Task: estimate the hybrid DFT (HSE06) result for erbium on the tin site (site 1 of 3) in monoclinic Si$_{5}$Sn$_{3}$ in Pm (1 in 12).
Answer: theoretical largest gap near E_F 0.265 eV and theoretical occupied-unoccupied gap 0.000 eV

Task: estimate the hybrid DFT (HSE06) result for Fe2P2O7 in P21/c (remark: doubtful).
Answer: theoretical largest gap near E_F 3.957 eV